Simulation summary

pristine am-InGaZnO₄ surface, Si atom (bonded to 2 H and 2 Cl) of intact adsorbed SiH2Cl2, coverage 0.86 per nm² / PBEsol ΔSCF on r2SCAN+rVV10 geometries (remark: not checked against measurements; one small patch, and a learned potential made the glass; at best metastable, as a reacted form is lower) / Si 2p3/2 core-level shift relative to Si bonded to 2 H and 2 Cl in gas-phase SiH₂Cl₂ -0.05 eV
amorphous SiO₂ bearing 4.1 OH groups per square nanometer, Si atom (in C2H8NOSi; bonded to H, O and N, and to O of the surface) of the adsorbed product of the step O-SiH(NMe2)2* + H2O → O-SiH(NMe2)(OH)* + HNMe2 (earlier: SiH(NMe2)3 binds at O-H and loses NMe2 as HNMe2), coverage 0.69 per nm² / HSE06 ΔSCF on r2SCAN+rVV10 geometries (remark: not checked against measurements; one small patch, and a learned potential made the glass; the surface is metastable, as it has a lower form; the product may have lower forms) / core-level Si 2p3/2 binding-energy shift (relative to Si bonded to H and 3 N in gaseous SiH(NMe2)3) 1.36 eV